Computed values

ScZr3Ge2 [P-4m2] was studied in HSE03, where its average DOS within approximately ±0.2 eV of the Fermi level equals 0.662 states/eV per atom.
Au2VNb2 [No. 69] was studied in HSE, where its average DOS within approximately ±0.4 eV of the Fermi level equals 0.537 states/eV per atom.
GaLa2Ge [No. 225] was studied in GGA-PBEsol, where its ΔEf equals -0.62 eV atom⁻¹.
Within LDA, HgAgPO4 [No. 7] (remark: doubtful: it includes the strain energy of another functional's geometry) is found to have a ΔEf of -1.45 eV atom⁻¹.
SnHgAg2S2Se2 [No. 42] was studied in r²SCAN, where its ΔEf equals -0.30 eV atom⁻¹.
Within HSE, Ta3Mn3Ir3Al2Tl [Imm2] is found to have a mh* (harmonic average over directions) of 0.419 mₑ, a max. Γ phonon freq. (computed cell) of 329.9 cm^-1 and an excess enthalpy over a mechanical mixture of F-43m TaMnIrAl and F-43m TaMnIrTl of 7.777 meV/atom.
Within SevenNet-l3i5 (machine-learned potential), MgNaBN2 [No. 119] (uniaxial [001] strain of -1.5%) is found to have a strain energy per atom of 0.642 meV/atom and an applied uniaxial stress (σ > 0 for tension) of -0.890 GPa.
Within GGA-PBEsol, AuAgRbKCs2P2 [No. 1] is found to have a mh* (harmonic average over directions) of 1.422 mₑ, a VRH shear modulus G of 9.15 GPa, an aggregate Young's modulus Y (VRH) of 24.07 GPa, a max. Γ phonon freq. (computed cell) of 300.5 cm^-1, an excess enthalpy over a mechanical mixture of Pm Cs2KRbAu2P2 and Pm Cs2KRbAg2P2 of -1.792 meV/atom and a Poisson's ratio (Voigt–Reuss–Hill average) of 0.315.
Within r²SCAN, VW3Si2C6 [No. 156] (remark: without LO-TO splitting) is found to have a maximum zone-center phonon frequency (no LO-TO splitting) of 771 cm^-1.
Within HSE06+D3(BJ), Hf2S3Se [No. 164] is found to have a ΔEf of -1.79 eV atom⁻¹.
Within HLE16, Sb2SSeTe [No. 11] is found to have an effective mass of electrons of 0.21 mₑ.
IrMn2Ge [No. 123] was studied in GGA-PBEsol (remark: without LO-TO splitting), where its maximum zone-center phonon frequency (no LO-TO splitting) equals 286 cm^-1.
Within PBEsol+DMFT, ScCo2Sn [Fm-3m] (+3% biaxial strain in the (001) plane) is found to have a calculated band-gap energy of 0.00 eV.
Within GGA-PBEsol, Fe3Se4 [Fd-3m] (at 5 GPa) (remark: doubtful) is found to have a cell length a of 9.688 Å, a crystal density of 7.062 g/cm^3, a ⟨dNN⟩ of 2.241 Å and an average Se-site bond length (4 nearest neighbors) of 2.325 Å. When Fe3Se4 (monoclinic, pseudo NiAs type, C2/m) at ambient pressure is measured, the density is 6.52 g/cm³ (powder, 293 K, X-ray density from cell, neutron diffraction).
AgMg3Ca2 [No. 166] was studied in GGA-PBEsol (remark: without LO-TO splitting), where its maximum zone-center phonon frequency (no LO-TO splitting) equals 303 cm^-1.
Within HSE, In2Ag2MgSr [No. 164] (strained +1.5% in shear between [1-100] and [0001]) is found to have a lowest q = 0 optical phonon frequency ν_opt (minus sign if imaginary) of 46.71 cm^-1.